First-principles data

SnAl3Au4La2 (#115)
functional: r2SCAN
V_zz at the La nucleus: 6.14 ×10²¹ V/m²
EFG asymmetry parameter η at the La site: 0.51
modulus of the lanthanum nuclear quadrupole coupling e²Qq/h: 30.6 MHz
highest NQR transition frequency for La: 6.37 MHz
V_zz at the Sn nucleus: -9.23 ×10²¹ V/m²
EFG asymmetry parameter η at the Sn site: 0.00

TaUPbS6 (#163)
functional: r2SCAN+rVV10
occupation n_5d per Ta atom: 3.5
occupation n_3p per S atom: 4.5
band center ε_3p − E_VBM of occupied S states: -2.84 eV

C16H16O6 (#2)
functional: r2SCAN+rVV10
closest C–H contact distance: 1.08 Å
closest C–O contact distance: 1.21 Å
C–C nearest-neighbor distance: 1.37 Å

C9H8N2O (#4)
functional: r2SCAN+rVV10
electron effective mass along a direction 20° from [10−1]: 3.8 m_0
m_e* along b: 5.5 m_0
electron effective mass along a direction 13° from [101]: 13 m_0

Sn4InAg3Ca2 (#115)
functional: r2SCAN
remark: metallic, and in good metals electrons carry most of the heat
ratio of bulk to shear moduli (K/G): 2.63
P-wave velocity V_P: 3.66 km/s
transverse wave speed c_T: 1.84 km/s
Debye velocity: 2.06 km/s
θ_D: 210 K
κ_ph,min: 0.48 W/(m K)

C4H18Cl2CuN10O2 (#2)
functional: r2SCAN+rVV10
ΔE_f: -0.46 eV/atom

Pt3RhTa4 (#12)
functional: r2SCAN
L*: 82
colour parameter a*: -2
yellowness (b*): 4
C*_ab: 4

Ca3SiH2 (Cmcm)
functional: r2SCAN
theoretical bandgap: 0.59 eV

Au5Cu4Mn (#123)
functional: r2SCAN
occupation n_3d per Mn atom: 5.5
normalized first moment of the occupied Mn 3d projected density of states about E_F: -3.44 eV
occupation n_3d per Cu atom: 9.8
normalized first moment of the occupied Cu 3d projected density of states about E_F: -2.54 eV
occupation n_5d per Au atom: 9.7
normalized first moment of the occupied Au 5d projected density of states about E_F: -4.87 eV

GaMnCa2Se5 (#36)
functional: r2SCAN
site-resolved magnetic moment (Mn): 4.00 Bohr magnetons

Zn2Ir2W (#65)
functional: r2SCAN
(ρλ)_max (worst transport axis): 15.7 ×10⁻¹⁶ Ω m²

Cu2GeSe2S (#36)
functional: r2SCAN
closest Cu–S contact distance: 2.26 Å
closest Ge–S contact distance: 2.33 Å
closest Ge–Se contact distance: 2.35 Å

Zr4RhPt (I422)
functional: r2SCAN
ΔE_f: -0.71 eV/atom

In2AgBa (#160)
functional: r2SCAN
theoretical bandgap: 0.00 eV

CsGdSiS4 (P212121)
functional: r2SCAN+rVV10
bulk modulus B: 27 GPa

Sr3Ga2Ge4 (C2/m)
functional: r2SCAN
⟨q_Bader⟩(Sr): 1.34 e
⟨q_Bader⟩(Ga): -0.38 e
⟨q_Bader⟩(Ge): -0.82 e